| crystal | space group | system | method | remark | result |
|---|---|---|---|---|---|
| graphite (carbon) | P6_3/mmc | 2D form, 3 layers thick | rev-vdW-DF2 | doubtful | cleavage energy Ecl 0.40 J/m^2 |
| Li3Ga2 | R-3m | (0001) surface plane, d_slab = 4.6 Å | DFT (PBEsol) | - | vacuum work function 2.80 eV |
| Th2Cu | I4/mcm | (101) surface plane, d_slab = 8.9 Å | r2SCAN meta-GGA | - | vacuum work function 3.16 eV |
| BiSbSeTe2 | Pm | - | r2SCAN meta-GGA | - | calculated energy band gap 0.39 eV |
| Ba4HfSnPb2O12 | I4/mmm | - | MACE-MPA-0+D3(BJ) (machine-learned potential) | - | bulk modulus K 127 GPa |
| hcp Ni | P63/mmc | (0001) surface, 14.3 Å film | DFT (PBE) | doubtful | magnetic moment per atom 0.61 μB per atom |
| RbO3Cl | R3m | - | DFT (PBE) | - | ε(0) 5.6 |
| SC16 aluminum arsenide | - | (001) surface plane, d_slab = 13.9 Å | r2SCAN meta-GGA | - | average nearest-neighbor distance ⟨dNN⟩ 2.398 Å; distance between the top and bottom atomic planes of the slab 12.43 Å; shortest interatomic distance 2.365 Å |